Calculated properties

Y2IrNiB2N2 (P-4m2)
functional: TASK
N(E) within ~0.4 eV of E_F: 0.271 states/eV per atom

ZrGe3, (001)-oriented slab, about 10 Å thick, with Y for the outermost Zr
functional: GGA-PBEsol
N(E) within ~0.2 eV of E_F: 0.414 states/eV per atom

HfNiSi2 (P21/m)
functional: PET-OMat-S (machine-learned potential)
V/N: 14.5 A^3/atom

TaNb4Ge3(101) slab (I4/mcm), 9.1 Å film
functional: HSE06
remark: doubtful: it includes the strain energy of another functional's geometry
surface energy per unit area: 2.01 J m⁻²

Hf4Ti2Al3C3 (C2/c), B substituting for C (site 2 of 2), 1 in 6
functional: GGA-PBEsol
substitutional energy: 1.39 eV

Ti5Co2 (C2/c), Co_{i}×, 28-atom cell
functional: r²SCAN
remark: doubtful: the average over energy may be far from the value at the Fermi level itself, and can even change the other way
N(E) within ~0.4 eV of E_F: 0.873 states/eV per atom

Pu2Rh2In(100) slab (P4/mbm), 3.7 Å film
functional: LDA
vacuum work function: 3.40 eV

Y3Cu4Zn2(010) slab (C2/m), 8.5 Å film
functional: vdW-DF3-opt2
vacuum work function: 3.80 eV

Ti2NbIn(110) slab (Fm-3m), 11.6 Å film
functional: vdW-DF-cx
vacuum work function: 4.48 eV

tetragonal perovskite SrRuO3 (I4/mcm), Al_{Ru}, 25% Al
functional: r²SCAN
unit cell dimension a: 5.463 angstrom
c: 7.874 angstrom
average bond length at the dopant site (6 nearest neighbors): 1.914 angstrom
relative change in mean atomic volume: -3.130 %

CoIn8 (P31m), Mg_{In} (next to 9 In), 1 in 24
functional: vdW-DF2
N(E) within ~0.4 eV of E_F: 0.568 states/eV per atom

Hf3Ir2Au3 (P-62m), Pd substituting for Au, 1 in 9
functional: GGA-PBEsol
remark: doubtful
N(E) within ~0.4 eV of E_F: 0.504 states/eV per atom

Nb5TiC6 (C2/m)
functional: r²SCAN+SOC
N(E) within ~0.4 eV of E_F: 0.322 states/eV per atom

Y2TeSe (R3m), P substituting for Se, 1 in 7
functional: r²SCAN
N(E) within ~0.4 eV of E_F: 0.277 states/eV per atom

TaNiSi (Pnma)
functional: GGA-PBEsol
V/N: 13.1 A^3/atom

Ba2LuBiO6 (C2/m), V_{Ba}×, 30-atom cell, from the pure elements
functional: GGA-PBEsol
formation energy: 9.07 eV